DFT results

Calculations on a sheet of monoclinic MoReSe4 (Cm, No. 8) (1 ML) with DFT-LDA yield an average DOS within approximately ±0.2 eV of the Fermi level of 0.430 states/eV per atom.